Calculated properties

According to HSE06+D3(BJ), C₁₀H₈I₂N₂Pt (C2/c) (pressurized to 4 GPa) (remark: doubtful) has a hole mass (harmonic mean over directions) of 1.959 m_e.

According to DFT-PBEsol, Cd₃Sn₂Se₂Te₃ (C2/m) has a lattice constant a of 13.98 Å, a lattice constant b of 4.270 Å, a lattice constant c of 10.34 Å, a density of 6.944 g/cm³, a mean distance to the nearest neighbour of 2.870 Å and a β of the conventional cell of 120.2 °.

At the MACE-MPA-0 (machine-learned potential) level, Ba₂CN₂Cl₂ (C2/m) shows a bulk modulus of 36 GPa.

At the DFT-HSE06 level, UCo₄Sn (F4̄3m) (+0.5% axial strain in the [111] direction) shows a density of states within about 0.2 eV of the Fermi level of 0.533 states/eV per atom, an energy relative to the unstrained cell of 0.244 meV/atom and a uniaxial stress, positive in tension of 1.162 GPa.

According to DFT-HSE06, MgLa3O (Pmmm) has a density of states within about 0.2 eV of the Fermi level of 0.708 states/eV per atom, a shear modulus (Hill average) of 26.97 GPa, a Young's modulus (Hill average) of 67.86 GPa, a Poisson's ratio (Hill average) of 0.258, a longitudinal speed of sound in a polycrystal of 3.879 km/s and a transverse speed of sound in a polycrystal of 2.216 km/s.

According to DFT-PBEsol, In₄Al₂Sb₃As₃ (P4̄m2) (remark: without LO-TO splitting) has a top optical phonon of 325 cm-1.

At the DFT-PBEsol level, Sn₃Ge₃SeS₃Te₂ (P1) (50% unlike-species pairs, P1 ordering) shows a density of 5.730 g/cm³, a mean distance to the nearest neighbour of 2.678 Å, a lattice constant a of 8.110 Å, a lattice constant b of 8.234 Å and a lattice constant c of 9.183 Å.

According to DFT (LDA), Nb₄Mo₃Ir₂ (P3̄m1) has a density of states within about 0.2 eV of the Fermi level of 0.931 states/eV per atom.